Within PBEsol on HSE06 geometries, P on Si's site next to a vacancy of Si in 4H-SiC [P63mc] (4H polytype, charge 0, spin 3/2, on the hexagonal site of Si and the quasi-cubic site of Si, about Cs symmetry) is found to have a net spin on all the C atoms of 2.76 electrons, a net spin on all the P atoms of 0.02 electrons and a net spin on all the Si atoms of 0.22 electrons.